Simulation summary

* InSe, sheet: DFT (PBEsol) lattice constant a 3.997 Å, mean distance to the nearest neighbour 2.642 Å, height between the outermost atoms 5.344 Å
* Cd3SSeTe (space group Imm2, #44), (001) biaxial strain, ε = -1%: DFT (PBE) lattice constant a 4.386 Å, lattice constant b 4.388 Å, lattice constant c 18.91 Å, density 5.256 g/cm³, mean distance to the nearest neighbour 2.667 Å, shortest distance from Te to its first shell of neighbours 2.821 Å
* TaHfN2 (space group P4/mmm): DFT-LDA (remark: doubtful) density of states within about 0.2 eV of the Fermi level 0.358 states/eV per atom
* SnSi3C2Ge2 (space group Cm, #8), uniaxial [001] strain of -1%: DFT (PBE) density of states within about 0.2 eV of the Fermi level 0.088 states/eV per atom
* LuAg2FeO4 (space group C2/m, #12): DFT (PBE) (remark: doubtful: the gap is so narrow that the bands may be inverted) mean electron mass 1.13 electron masses
* MnPdNiGe (space group F-43m, #216): PET-OMat-S (machine-learned potential) volume 13.7 Å³ per atom
* Ca3ZrOsO7 (space group I4mm, #107): optB88-vdW (remark: doubtful: it includes the strain energy of another functional's geometry) energy of formation -2.86 eV per atom
* BaSnTi2O6 (space group P4/mmm, #123): GW (G0W0 from PBE) calculated band gap 2.72 eV